Calculated properties

[HSE06 ΔSCF on r2SCAN geometries] c-boron nitride, V(N)-Mg(B) associate, charge +2, atom: B with 3 N at 1.46 Å, 1.9 Å from the defect (remark: such values missed their lab check, which had only other elements): B 1s core-electron binding energy shift (ΔCEBE) relative to the pristine lattice = 2.04 eV